{"compound": "bare α-Fe2O3(01-12)", "system": "reaction Fe(hfac)2* + Hhfac(g) → Fe(hfac)3* + H* (on O) at a top Fe atom (originally bonded to 5 O), 1.35 nm² cell", "method": "RPBE//r2SCAN+rVV10", "remark": "not checked against measurements; a state may be metastable; crowded by its periodic images", "energy change on ligand uptake [eV]": 0.34}
{"compound": "monoclinic hafnium oxide", "system": "Sn_Hf-Nb_Hf, charge -2, spin 1/2, about C1 symmetry, nucleus: Nb with 7 O at 1.95 to 2.28 Å, part of the defect and with the most spin", "method": "PBEsol on HSE06 geometries", "remark": "not checked against measurements", "⁹³Nb quadrupolar coupling constant (CQ) [MHz]": -93.1}
{"compound": "ruthenium aluminide", "space_group": "#221", "system": "(311)-oriented surface, 16.2 Å slab, relaxed in the 1×1 cell, cut between atomic planes 0.45 Å apart, with Ru outermost on one side and Al on the other, on the side cut with Ru outermost, for the Al atom 1.12 Å below the outermost atom", "method": "r2SCAN", "remark": "r2SCAN probably overstates the clean faces' magnetism", "outward displacement from the ideal bulk position [angstrom]": -0.03, "in-plane displacement from the bulk position [angstrom]": 0.18, "net Bader charge [e]": 1.84, "d_min(Al-Ru) [angstrom]": 2.503, "local magnetic moment [μ_B]": 0.00}
{"compound": "the aqueous half-reaction [Cu(C4H4O5)(H2O)5] + e⁻ ⇌ [Cu(C4H4O5)(H2O)2]⁻ + 3 H2O", "system": "ligand, in any protonation state: L-malate", "method": "r2SCAN-D4/SMD//B3LYP-D4 with 12 explicit outer waters", "remark": "the method's mean absolute error on like measurements is 0.30 V", "standard electrode potential vs SHE [V]": -0.20}
{"compound": "reaction Ni(CH2CHCH2)(Cp)* → Ni(cyclo[CCHCHCHCH])(CH2CHCH2)* + H* on Si-terminated NiSi2(111) precovered with 5.2 CH2CHCH2 per nm²", "system": "1.15 nm² cell", "method": "harmonic transition-state theory on optB88-vdW//rev-vdW-DF2", "remark": "the same calculation in rev-vdW-DF2 missed its lab check on clean surfaces' barriers; the surface itself rearranges; the layer rearranges into a lower form than its reference; the layer has a lower arrangement that the search missed; the saddle has no imaginary mode on a rigid slab; counts from the reactant's rearranged layer; the search may have missed a lower arrangement of the layer; a lower path may have been missed; may be too fast, as any rise to the separated fragments isn't counted", "log10 of the forward rate constant in s⁻¹ at 200 °C": -14.7, "log10 of the forward rate constant in s⁻¹ at 300 °C": -10.1, "log10 of the forward rate constant in s⁻¹ at 400 °C": -6.8}
{"compound": "cadmium telluride", "space_group": "#216", "system": "Te-site S at the 30° Cd-core Shockley partial, Burgers vector 1/6⟨112⟩, line along ⟨110⟩, glide plane (111), core structure: glide set, unreconstructed, one defect per 18.5 Å of line", "method": "r2SCAN", "remark": "this method missed its lab check in Si", "defect–dislocation interaction energy at defect charge q = 0, with attraction counted as positive [eV]": 0.13}
{"compound": "decomposition of AlH(CH₃)₂* to AlH(CH₃)* + CH₃* on the (110) face of RhAl terminated by both aluminum and rhodium and carrying 15.8 Al adatoms per square nanometer", "system": "1.01 nm² cell", "method": "optB88-vdW//rev-vdW-DF2", "remark": "the same calculation in rev-vdW-DF2 missed its lab check on clean surfaces' barriers; the surface itself rearranges; an adsorbed state may be short-lived", "ETS − E(separately adsorbed products) [eV]": 0.22}
{"compound": "outward diffusion of H at the Si-terminated Mo3Si(110) surface", "system": "the most weakly bound atom of an adsorbed layer of 10.3 H atoms/nm² (7 per cell), with the others left on the surface, from its most stable site up to 2.15 Å deep to that on the surface", "method": "BEEF-vdW on rescaled rev-vdW-DF2 geometries", "remark": "not checked against measurements; a lower route may have been missed", "overall ΔE‡ (no ZPE correction) [eV]": 0.38}
{"compound": "MgO", "space_group": "Fm-3m", "system": "Tc on Mg's site, net spin 1 μB at charge 0 and 0 μB at charge -1", "method": "DD-r2SCAN", "remark": "the carrier changes its orbital on the way; such barriers missed their lab check, and real ones can be far lower", "classical electron capture barrier at charge 0 from the configuration coordinate diagram [eV]": 0.17, "Marcus electron-capture barrier, q = 0 [eV]": 0.18}
{"compound": "beta-Ga2O3", "space_group": "C2/m", "system": "Ge on Ga's site next to Ti on Ga's site, charge +1, spin 1/2, on the Ga site with 4 O at a mean 1.84 Å and the Ga site with 6 O at a mean 2.00 Å, about C1 symmetry, nucleus: Ga with 4 O at 1.82 to 1.88 Å, 3.32 Å from the atom with the most spin", "method": "HSE06", "CQ(⁶⁹Ga) [MHz]": 24.5, "η_EFG": 0.79, "atomic spin population (Voronoi partitioning) [electrons]": 0.003, "atomic s spin population ρs (PAW sphere) [electrons]": 0.002, "net p-electron spin within the atom's projector augmented-wave sphere [electrons]": 0.001}
{"compound": "subsurface N (interstitial) at stepped Ru(10-15)", "system": "the most weakly bound atom of an adsorbed layer of 4.9 N atoms/nm² (5 per cell), with the others left on the surface, most stable site 2.15 to 4.3 Å deep", "method": "rev-vdW-DF2", "maximum host-atom displacement induced by all N atoms in the cell [angstrom]": 0.42, "E_strain of the host lattice (whole cell, due to all N atoms) [eV]": 2.40}
{"compound": "calcium fluoride", "space_group": "#225", "system": "Na_Ca defect, net spin 2 μB at charge +1 and 1 μB at charge 0", "method": "HSE06", "remark": "from an extrapolated curve; such values missed their lab check", "relaxation energy in charge state +1, from the equilibrium geometry of charge state 0 [eV]": 2.74, "Huang-Rhys parameter for charge state +1, from the relaxed geometry of charge state 0": 63}
{"compound": "bare β-Si₃N₄ (0001) surface", "system": "N atom (in H6NSi3; bonded to 3 Si) of reacted trisilylamine (split into H6NSi3 (on N and Si) and 3 × H (on Si)), coverage 0.67 per nm²", "method": "PBEsol ΔSCF on r2SCAN+rVV10 geometries", "remark": "not checked against measurements; the surface is metastable, as it has a lower form; other products may be lower", "nitrogen 1s core-electron binding energy shift (ΔCEBE) from N bonded to 3 Si in gaseous SiH₃(NSi₂H₆) [eV]": 0.16}
{"compound": "a-In–Ga–Zn–O with cation ratio In:Ga:Zn = 1:2:1", "system": "O atom (of a hydroxyl; neighbours Ga at 1.88 Å (which has 4 O), In at 2.11 Å (4 O); H at 1.005 Å; 1.0 Å from the defect) at interstitial H (charge +1; as a hydroxyl; nearest metals Ga at 2.4 Å, Ga at 2.5 Å, In at 2.6 Å, Ga at 2.7 Å and In at 3.0 Å)", "method": "r2SCAN", "remark": "such values missed their lab check; a learned potential made the glass", "¹⁷O quadrupole coupling C_Q (eQV_zz/h) [MHz]": 5.26, "quadrupolar asymmetry": 0.54}
{"compound": "gaseous VPhCl3", "system": "name: trichloro(phenyl)vanadium", "method": "ωB97M-V//ωB97X-D3(BJ)", "proportion of V 3d character in the extra electron's orbital in the optimised anion structure [%]": 77, "proportion of Cl 3p character in the extra electron's orbital in the optimised anion structure [%]": 15, "proportion of C 2p character in the extra electron's orbital in the optimised anion structure [%]": 6, "root-mean-square radius of the excess electron's orbital at the optimized anion geometry [angstrom]": 1.5}
{"compound": "amorphous In-Ga-O with In:Ga = 1:2", "system": "O atom (bonded to 1 In and 2 Ga; 3.97 Å from the defect) at an O vacancy with one H 2.3 Å away (charge -1; as H on metal; the missing O was bonded to 1 In and 3 Ga; the metals nearest to the vacant site are Ga at 1.6 Å, Ga at 1.7 Å, Ga at 2.3 Å, In at 2.7 Å and Ga at 3.3 Å)", "method": "r2SCAN", "remark": "such values missed their lab check; a learned potential made the glass; metals trap two of the electrons, and in HSE06 such forms are almost never as stable as charge +1", "¹⁷O quadrupole coupling C_Q (eQV_zz/h) [MHz]": -5.44, "quadrupolar asymmetry": 0.61}
{"compound": "the reaction CH2N(CH)CH2* → CH2NCH2* + CH* on Pt(111)", "method": "rev-vdW-DF2", "remark": "this method missed its lab check", "forward activation barrier from the adsorbed reactant [eV]": 0.77}
{"compound": "amorphous In-Ga-O with In:Ga = 2:1", "system": "O atom (bonded to 1 In and 2 Ga; 3.71 Å from the defect) at interstitial H (charge +1; as a hydroxyl; nearest metals Ga at 2.4 Å, In at 2.6 Å, Ga at 2.7 Å, In at 2.7 Å and Ga at 2.8 Å)", "method": "HSE06 on r2SCAN geometries", "remark": "such values missed their lab check; a learned potential made the glass", "¹⁷O quadrupole coupling C_Q (eQV_zz/h) [MHz]": 5.70}
{"compound": "zirconium trialuminide", "space_group": "#139", "system": "free-standing wire, 1.15 nm across and running along [100],, D023 structure, 24 atoms per repeat, as Al18Zr6", "method": "RPBE on rescaled r2SCAN geometries", "remark": "functionals differ widely on its moments", "largest atomic moment, m_max [μ_B]": 0.08, "lowest site magnetic moment (largest moment taken as positive) [μ_B]": 0.00, "net total of the atom-resolved magnetic moments (24-atom cell) [μ_B]": 0.26}
{"compound": "hydroxylated wurtzite ZnO(0001), with 5.6 bridging OH per nm²", "system": "C atom (in C2H5; bonded to 3 H and C) of reacted GaEt3 (split into C4H10Ga (on O) and C2H5 (on Zn)), coverage 0.92 per nm²", "method": "PBEsol ΔSCF on r2SCAN+rVV10 geometries", "remark": "not checked against measurements; the slab has an unscreened polarization field; other products may be lower", "C 1s binding energy shift relative to C bonded to 3 H and C in gas-phase GaEt3 [eV]": -2.72}
{"compound": "Nb3Al", "space_group": "Pm-3n", "system": "free-standing 0.49 nm thick (111) film, 7 atomic layers, both faces Al-terminated, 300 K, current along [10-1]", "method": "r2SCAN", "remark": "not checked against measurements", "ballistic conductance per unit width [G₀/nm]": 2.70, "conductance per unit cross-section in the ballistic limit [×10¹⁵ S/m²]": 0.429, "Sharvin conductance per unit area relative to the bulk value": 0.429, "electrical conductivity normalized to the bulk value for the same constant relaxation time": 0.390}
{"compound": "Zn diffusion along the coincidence interface of Cu(111) with Ti(0001)", "system": "matched at 4:3 surface cells, rotated by 30°, Ti strained by -0.6% and -0.6%", "method": "RPBE", "remark": "the same calculation in r2SCAN missed its lab check; an idealized interface", "ΔE_seg (reference: most stable solute site in bulk Cu, negative = segregation favored) [eV]": -0.03}
{"compound": "Si-N cleavage by F⁻(aq) + NH₄⁺(aq) in Si(NHSiH₃)(NH₂)₂-NH₂ (SiN cluster model)", "system": "3 further explicit waters, etchant at 1 mol/L, its parts already together, associative path", "method": "PBE0-D3(BJ)/SMD//B3LYP-D4", "remark": "this method missed its lab check; the change with temperature is unreliable; ωB97M-V's Si-N barriers are far below those from measured etch rates", "base-10 logarithm of the per-bond Eyring rate in s⁻¹ at 80 °C and a pre-associated etchant concentration of 1 mol L⁻¹": 5.1}
{"compound": "fluorinated anatase TiO₂(101), with 5.2 terminal F and 5.2 bridging F per nm²", "system": "reacted SiH2I2 (split into FH2ISi (with F from the slab, with no bond to the surface) and I (on Ti)), coverage 0.86 per nm²", "method": "r2SCAN on r2SCAN+rVV10 geometries", "remark": "other products may be lower", "vacuum level (VL) shift due to the adsorbate, referenced to the adsorbate-free surface [eV]": -0.49}
{"compound": "Al₇BN₈", "space_group": "#8", "system": "Li_B defect, an ordered alloy, with the pure elements as reservoirs", "method": "HSE06", "remark": "not checked against measurements", "defect formation enthalpy with the Fermi energy at midgap [eV]": 0.40, "most stable charge state with the Fermi level at midgap [e]": -2, "ΔEf(q = +4) with the Fermi energy at the VBM [eV]": 1.99, "ΔEf(q = 0) with the Fermi energy at the VBM [eV]": 3.43, "ΔEf(q = -1) with the Fermi energy at the VBM [eV]": 4.10, "ΔEf(q = -2) with the Fermi energy at the VBM [eV]": 5.45}
{"compound": "niobium trialuminide", "space_group": "#139", "system": "D022 structure, under a constant hydrostatic pressure of 8 GPa, in tension along [001], other stresses relaxed, stress and strain counted from the hydrostatic state", "method": "r2SCAN", "remark": "past the first instability in r2SCAN", "d_min(Nb–Al) at peak stress (neighbor pairs of the unstrained lattice) [angstrom]": 2.6, "max. Nb-Al interatomic distance at max. stress (zero-strain neighbor list) [angstrom]": 3.25, "smallest aluminum–aluminum separation at maximum stress between atoms that were neighbours at zero strain [angstrom]": 2.6, "longest Al–Al bond length at peak stress (bonds as defined in the unstrained crystal) [angstrom]": 3.25}
{"compound": "N on O's site with added H near the interface of amorphous Al2O3 on ZnO(11-20)", "system": "2.3 Å into the ZnO from interface 1", "method": "HSE06", "remark": "one site in one model; the passivant doesn't stay bonded at the defect; an unsure charge correction; this method missed its lab check", "energy of the +4/+3 transition level relative to the valence-band edge of ZnO [eV]": 0.29}
{"compound": "amorphous Ga-Zn-O with Ga:Zn = 5:1", "system": "Zn atom (bonded to 4 O; 3.82 Å from the defect) at an O vacancy holding two H (charge 0; as two H on metals; the missing O was bonded to 3 Ga; nearest metals Ga at 1.9 Å, Ga at 2.1 Å, Ga at 2.6 Å, Ga at 3.0 Å and Ga at 3.4 Å)", "method": "LAK on r2SCAN geometries", "remark": "such values missed their lab check; a learned potential made the glass", "⁶⁷Zn quadrupolar coupling constant C_Q [MHz]": 39.4}
{"compound": "tungsten disilicide", "space_group": "#139", "system": "Hᵢ defect, most stable site, H next to 2 Si and 2 W, H taken from H2 gas", "method": "PBEsol on rescaled r2SCAN geometries", "remark": "not checked against measurements", "solution energy without ZPE correction [eV]": 1.21, "energy of solution corrected for zero-point vibrations using r2SCAN frequencies [eV]": 1.30}
{"compound": "W solute at the Σ9 (221)[1-10] STGB in fcc Ir", "system": "substituting for Ir, 2.25 solute atoms per nm²", "method": "PBEsol + Landauer transport", "remark": "the same calculation in r2SCAN missed its lab check on pure metals' clean boundaries; may not be converged", "solute-induced increase in specific grain boundary resistance [fΩ m²]": 0.119, "Sharvin-corrected specific resistance [fΩ m²]": 0.729, "R̄ [%]": 59.0, "Landauer conductance per unit area [×10¹⁵ S/m²]": 0.8100}
{"compound": "gaseous Sn(Me-amd)2", "system": "name: bis(N,N'-dimethylacetamidinato)tin", "method": "G0W0@ωB97X-D3(BJ)//ωB97X-D3(BJ)", "BE of occupied level 1 (levels counted from the highest, degeneracies grouped) [eV]": 7.3}
{"compound": "splitting of chemisorbed CH₂NH₂ into adsorbed CHNH₂ and a hydrogen adatom on Si-terminated Mo₅Si₃(110)", "method": "rev-vdW-DF2", "remark": "not checked against measurements", "surface reaction energy ΔE, each adsorbate in its own cell [eV]": -0.06}